Ir3Zn7 in C2/m, (100) surface, 6.7 Å film by r2SCAN+SOC => density of states within about 0.2 eV of the Fermi energy 0.321 states/eV per atom
rhombohedral Sn4AuPd2 in #166 by r2SCAN+rVV10 => density of states within about 0.2 eV of the Fermi energy 0.328 states/eV per atom
orthorhombic Sc5As4Se in #71 by r2SCAN+SOC => density of states within about 0.2 eV of the Fermi energy 0.206 states/eV per atom
(010)-oriented monoclinic NiVGe surface in #11, 8.1 Å thin film by DFT-r2SCAN => density of states within about 0.2 eV of the Fermi energy 0.837 states/eV per atom
(010)-oriented monoclinic Y3GeTe2 surface in #12, 19.0 Å thin film by DFT-HSE06 => density of states within about 0.2 eV of the Fermi energy 0.333 states/eV per atom
(100)-oriented tetragonal Ga2Co2Y surface in #139, 8.0 Å thin film by DFT-HSE06 => density of states within about 0.2 eV of the Fermi energy 0.528 states/eV per atom
CaAuBi in F-43m by DFT (LDA) => density of states within about 0.2 eV of the Fermi energy 0.120 states/eV per atom
tetragonal Al3V4 in #139 by HISS => density of states within about 0.2 eV of the Fermi energy 0.286 states/eV per atom
(11-20)-oriented hexagonal SnTi4PN2 surface in #187, 4.7 Å thin film by rev-vdW-DF2 => density of states within about 0.2 eV of the Fermi energy 0.609 states/eV per atom
LaSr2Te3, (11-20)-oriented slab, ~9 Å thick ({110} of the parent cubic lattice), outermost Sr replaced by Ca by DFT-PBEsol => density of states within about 0.2 eV of the Fermi energy 0.388 states/eV per atom
(110)-oriented cubic NiIrScY surface in #216, 4.6 Å thin film by v2-sregTM => density of states within about 0.2 eV of the Fermi energy 0.748 states/eV per atom
Ni3Rh2, (001)-oriented slab, ~13 Å thick ({110} of the parent cubic lattice), outermost Ni replaced by Pt by vdW-DF-cx => density of states within about 0.2 eV of the Fermi energy 1.870 states/eV per atom, electron spin polarization in an energy window around E_F -4.78 %, maximum atom-resolved spin moment 0.466 Bohr magnetons
θ-CuGa2 in P4/mmm by DFT-r2SCAN => density of states within about 0.2 eV of the Fermi energy 0.236 states/eV per atom, mean magnitude of the group velocity on the Fermi surface 11.84 10⁵ m/s
AlB2-type HfB2 in P6/mmm, (10-11) surface, 10.6 Å film by HSE03 => density of states within about 0.2 eV of the Fermi energy 0.212 states/eV per atom
(100)-oriented tetragonal Ga2PdIrLa surface in #129, 6.4 Å thin film by DFT-r2SCAN (remark: doubtful) => density of states within about 0.2 eV of the Fermi energy 0.517 states/eV per atom
(100)-oriented monoclinic SnInPd3 surface in #12, 19.4 Å thin film by DFT-r2SCAN => density of states within about 0.2 eV of the Fermi energy 0.317 states/eV per atom
monoclinic InPdMg3 in #12 by DFT-PBEsol => density of states within about 0.2 eV of the Fermi energy 0.289 states/eV per atom
LaPdGa in P-62m, (10-10) surface, 18.6 Å film by DFT-r2SCAN => density of states within about 0.2 eV of the Fermi energy 0.654 states/eV per atom
tetragonal AgPd2Ca3 in #123 by r2SCAN+SOC => density of states within about 0.2 eV of the Fermi energy 0.352 states/eV per atom
(11-20)-oriented hexagonal FeTaB4 surface in #191, 9.3 Å thin film by DFT-PBEsol => density of states within about 0.2 eV of the Fermi energy 0.510 states/eV per atom
Ti2Mo6Al in C2/m, (110) surface, 8.3 Å film by DFT (LDA) => density of states within about 0.2 eV of the Fermi energy 1.032 states/eV per atom
Mg5Zn4Al4 in I4/m, (101) surface, 11.3 Å film by DFT (LDA) => density of states within about 0.2 eV of the Fermi energy 0.346 states/eV per atom
tetragonal CuY5Te4 in #87 by DFT-r2SCAN => density of states within about 0.2 eV of the Fermi energy 0.374 states/eV per atom
(001)-oriented orthorhombic CoHfSi surface in #62, 14.0 Å thin film by HISS => density of states within about 0.2 eV of the Fermi energy 0.478 states/eV per atom
Co3NiCu2 in P-6m2, (11-20) surface, 4.9 Å film by DFT-PBEsol => density of states within about 0.2 eV of the Fermi energy 1.120 states/eV per atom, electron spin polarization in an energy window around E_F -63.01 %, maximum atom-resolved spin moment 1.898 Bohr magnetons
(10-11)-oriented hexagonal In3CuAg3 surface in #194, 7.6 Å thin film by DFT-PBEsol => density of states within about 0.2 eV of the Fermi energy 0.430 states/eV per atom
rhombohedral TiTl2LiCl6 in #148 by DFT (LDA) => density of states within about 0.2 eV of the Fermi energy 0.699 states/eV per atom, electron spin polarization in an energy window around E_F 100 %, maximum atom-resolved spin moment 0.773 Bohr magnetons
(010)-oriented orthorhombic Sn2InAg3 surface in #63, 12.8 Å thin film by DFT-HSE06 (remark: doubtful) => density of states within about 0.2 eV of the Fermi energy 0.278 states/eV per atom
V3W in Fm-3m by LDA+SOC => density of states within about 0.2 eV of the Fermi energy 1.327 states/eV per atom, mean magnitude of the group velocity on the Fermi surface 4.378 10⁵ m/s
MgPt2In, (100) film, about 8 Å thick ({110} on the underlying tetragonal axes), with Cd for the outermost In by DFT-PBEsol => density of states within about 0.2 eV of the Fermi energy 0.418 states/eV per atom
(100)-oriented tetragonal HfNiAs2 surface in #129, 5.7 Å thin film by HISS => density of states within about 0.2 eV of the Fermi energy 0.316 states/eV per atom
Y2PtAg in P4/mmm, (110) surface, 5.0 Å film by DFT-PBEsol (remark: doubtful) => density of states within about 0.2 eV of the Fermi energy 0.906 states/eV per atom